Calculations on Bi diffusion along the coincidence interface between Rh (111) and the O-terminated (0001) face of α-quartz SiO₂ (13:4 coincidence cell, rotation angle 13.9°, SiO₂ strained by -1.5% and -1.5%) with PBEsol (remark: the same calculation in r2SCAN missed its lab check; an idealized interface; metastable, as the host can rebuild around the defect; the defect probably lies lower away from the interface) yield an energy of the Bi interstitial or interstitialcy above the most stable state of Bi there of 1.41 eV.